Simulation summary

* polar orthorhombic Pca2₁ HfO$_2$ with Sr on an Hf site paired with a vacant O site at the 180° domain wall on (010), tetragonal mode flipped at the wall with zero polar-layer shift (local Pbca stacking), total defect charge 0, sites (0, 0, 0) and (0.25, -0.25, 0.25) of the nonpolar prototype cell, 3-fold O site, areal pair density 1/(53 Å²): r2SCAN+rVV10 minimum Sr bond length at the lowest-energy domain-wall site 2.24 angstrom, Bader charge on Sr at the lowest-energy domain-wall site 1.57 e, shortest Sr bond length in the preferred domain 2.23 angstrom, Bader charge on Sr in the energetically favored domain 1.57 e